Calculated properties

Crystal  Space group  Case  Method  Ionization energy [eV]
K3NaP2O6F2  P-3m1  (0001) surface  r²SCAN  5.14